First-principles data

crystal & symmetry & system & theory & remark & result \\
\hline
Co1 Sc1 Si2 Ta1 & C2/m & +2% (010) biaxial strain & DFT-r2SCAN & - & lattice constant a 9.691 Å; length of lattice vector b 3.804 Å; lattice constant c 9.287 Å; crystallographic density D$_{x}$ 7.549 g/cm^3; avg. NN distance r$_{NN}$ 2.414 Å; shortest center-to-vertex distance in the Sc coordination polyhedron 2.642 Å \\
Cl6 Pt1 Ra1 & R$\bar{3}$m & biaxially strained by +1.5% in the (0001) plane, cell otherwise fixed & DFT-HSE06 & - & avg. NN distance r$_{NN}$ 2.442 Å; shortest center-to-vertex distance in the Pt coordination polyhedron 2.322 Å; maximum distance from Pt to its first-shell neighbors 2.322 Å \\
MgNb3Ir2NiIn2 & Amm2 & on the lattice of MgZr3Ir2NiIn2 & DFT-r2SCAN & - & calculated electronic band gap 0.00 eV \\
Ag1 Ba2 Ga1 O4 & P4/mmm & at the lattice parameters of Ba$_{2}$ScAgO$_{4}$ & HSEsol & - & calculated electronic band gap 2.16 eV \\
Cd1 Mo1 O5 Sr2 & Immm & - & vdW-DF2 & - & reciprocal of the direction-averaged inverse hole effective mass 0.686 mₑ \\
cubic rubidium tantalate & - & at the lattice parameters of KTaO$_{3}$ & DFT-HSE06 & - & conduction-band effective mass 0.40 mₑ \\
Mg2STe & I-42d & - & PET-MAD-S 1.6+D3(BJ) (machine-learned potential) & - & Voigt–Reuss–Hill shear modulus 16.39 GPa; E$_{Hill}$ 44.08 GPa; stiffness matrix element C11 60.17 GPa; stiffness matrix element C12 41.13 GPa; stiffness matrix element C13 41.16 GPa; stiffness matrix element C33 58.90 GPa \\
Ge1 Hg1 S1 & P3m1 & - & v2-sregTM & - & calculated lowest direct bandgap 1.344 eV \\
Ag2 F8 Rh1 Sr1 & I$\bar{4}$m2 & - & DFT-PBEsol & - & density of states within about 0.4 eV of the Fermi energy 0.401 states/eV per atom; DOS spin polarization near E$_{F}$ 69.39 %; maximum spin magnetic moment on a single atom 0.766 μB \\
sulfurous anhydride & I4$_{1}$/amd & - & DFT (LDA) & doubtful: it includes the strain energy of another functional's geometry & relative total energy (Aea2 phase taken as zero) 857.0 meV atom⁻¹ \\
O3 Ru1 Ti1 & R3c & - & vdW-DF2 & - & ΔE$_{f}$ -2.34 eV per atom \\
ordered Zr$_{0.5}$Ti$_{0.5}$PdCuAl & P$\bar{4}$m2 & - & SevenNet-l3i5 (machine-learned potential) & without LO-TO splitting & highest optical phonon frequency at Γ 279 cm⁻¹ \\
ordered Hf$_{2}$Pt$_{2}$Al$_{0.5}$In$_{0.5}$Sb & I$\bar{4}$ & - & DFT-HSE06 & - & photon energy at which the absorption coefficient reaches 10 μm⁻¹ 2.280 eV; reflectance at 589 nm 40.53 %; real part of the complex refractive index at 589 nm 4.486; extinction coefficient k at 589 nm 0.279; real part of the complex refractive index at 193 nm 2.173; extinction coefficient k at 193 nm 1.891 \\
ordered Cd$_{0.25}$Hg$_{0.75}$S & P$\bar{4}$3m & - & r²SCANh & - & calculated lowest direct bandgap 0.720 eV \\
Cu1 Nb1 Pd6 & Amm2 & +3% (010) biaxial strain & DFT-r2SCAN & - & density of states within about 0.4 eV of the Fermi energy 0.695 states/eV per atom; strain energy per atom 24.85 meV atom⁻¹; average of the two in-plane principal stresses (tension taken as positive) 8.583 GPa \\
Tl3SO3F3 & R3 & - & revPBE0 & - & photon energy at which the absorption coefficient reaches 10 μm⁻¹ 3.914 eV; reflectance at 589 nm 7.829 %; real part of the complex refractive index at 589 nm 1.777; extinction coefficient k at 589 nm 0.000; real part of the complex refractive index at 193 nm 2.127; extinction coefficient k at 193 nm 0.967 \\
Ba2SrFe3O9 & P-3m1 & +1.5% shear strain between [11-20] and [1-100] & PBEsol+DMFT & - & calculated electronic band gap 0.00 eV \\
Ge2 Ta1 V2 & P4/mbm & ε_[100] = -1%, uniaxial & MACE-MPA-0 (machine-learned potential) & - & strain energy per atom 1.185 meV atom⁻¹; uniaxial stress (tension positive) -2.597 GPa \\
Al2 C1 In1 & P6$_{3}$/mmc & pressurized to 6 GPa & DFT-r2SCAN & - & lattice constant a 3.079 Å; lattice constant c 13.66 Å; crystallographic density D$_{x}$ 5.352 g/cm^3; avg. NN distance r$_{NN}$ 2.283 Å; shortest center-to-vertex distance in the Al coordination polyhedron 2.049 Å; maximum distance from Al to its first-shell neighbors 2.049 Å \\
N2 S1 Ti2 & Cmc2$_{1}$ & ε_[001] = +1%, uniaxial & evGW0@PBEsol & doubtful: the step to a band edge, which was taken from another method's bands, may not hold here & calculated electronic band gap 3.04 eV \\
Cr3 Fe5 & Cmmm & -2% (001) biaxial strain & PBEsol+DMFT & - & calculated electronic band gap 0.00 eV \\
ordered Mg$_{0.25}$Cd$_{0.75}$S & P2$_{1}$/m & - & HSEsol & - & calculated electronic band gap 1.45 eV \\
ordered BiOCl$_{0.5}$Br$_{0.5}$ & - & 2D slab, strained +2% along both in-plane axes & DFT (LDA) & - & lowest optical phonon frequency at Γ (imaginary shown as negative) 65.96 cm⁻¹ \\
Ag1 Ba1 Ga3 & I4mm & - & TM & doubtful: the cell isn't fully relaxed & ΔE$_{f}$ -0.38 eV per atom \\